Calculated properties

Formula, Space group, Case, Theory, Remark, Formation energy [eV atom⁻¹]
monoclinic MnFe3Ni2, C2/m, -, r²SCAN, doubtful: it includes the strain energy of another functional's geometry, 0.11
Ba3SrZn3F14, P31m, -, r²SCAN, -, -3.54
hexagonal Y3PdAl5, P-62m, -, r²SCAN, -, -0.73
rhombohedral AuSb, R-3m, -, HSE06, doubtful: it includes the strain energy of another functional's geometry, 0.03
monoclinic YAl2InN4, P2/m, -, r²SCAN+rVV10, -, -1.13
tetragonal Cr2Pd4AgAu, I4/mmm, -, PET-OMat-S (machine-learned potential), -, -0.05
InGa6P3NSb3, Cm, -, r²SCAN, -, -0.21
orthorhombic LaCe2Fe3Ge9, Fmm2, -, LDA, -, -0.60
trigonal Sc3AgAu2Al3, P31c, -, PBEsol, -, -0.67
orthorhombic Zr2TiPt2NiGe3, Imm2, -, PBEsol, -, -0.90
AsS2, P21, -, HSE06, doubtful: it includes the strain energy of another functional's geometry, -0.09
GaAlSe3, C2/m, -, vdW-DF-C09, doubtful: it includes the strain energy of another functional's geometry, -0.64
rhombohedral HfPt2S6, R-3, "nanosheet, 1-layer slab", LDA, doubtful: it includes the strain energy of another functional's geometry, -0.80
tetragonal Na3TaS4, I-42m, -, HSE06, -, -1.24
tetragonal Hf3S, I-4, -, optPBE-vdW, -, -0.72
monoclinic ordered Mg0.25Zn0.75Se0.5Te0.25S0.25, Cm, -, r²SCAN-L, -, -0.87
cubic ordered Ta2.75Nb0.25Cr, Pm-3m, -, r²SCAN-L, doubtful: it includes the strain energy of another functional's geometry, 0.11
Ba4SSe3, R-3m, -, HSE06, -, -2.30
hexagonal Co3Cu, P-6m2, -, PET-OMat-S (machine-learned potential), -, 0.07
KNaNb2S6, Cm, -, LDA, doubtful: it includes the strain energy of another functional's geometry, -1.11
cubic RuPdP, F-43m, -, HSE06, doubtful: it includes the strain energy of another functional's geometry, -0.62
rhombohedral CdGaSbSe, R3m, -, PBEsol, -, -0.34
LiBaGaP2, C2/m, -, PET-OMAD-S+D3(BJ) (machine-learned potential), -, -0.84
trigonal CaMg5Se6, P31m, -, BLYP, doubtful: it includes the strain energy of another functional's geometry, -1.57
hexagonal Pd6AuSn, P-6m2, -, LDA, doubtful: it includes the strain energy of another functional's geometry, -0.24
hexagonal La3MnGa3Ge2, P-62m, -, PBEsol, not the ground state, -0.60
tetragonal Ti5CuAl4, P4/mmm, -, HSE06, doubtful: it includes the strain energy of another functional's geometry, -0.36
monoclinic ordered SrNi2Si0.5Ge0.5, P2_1/m, -, PBEsol, -, -0.49
KCaBrI2, P21/m, -, r²SCAN+SOC, doubtful: it includes the strain energy of another functional's geometry, -2.03
rhombohedral Ba3Ca3AsP5, R3, -, PBEsol, -, -1.08
hexagonal Hf6PtP2, P-62m, -, r²SCAN, -, -0.93
trigonal Tl2CrF6, P-3m1, -, r²SCAN, -, -2.48